Computed values

crystal	space group	theory	ρ [g/cm3]
tetragonal SnF3	P42/mcm, no. 132	r²SCAN	4.96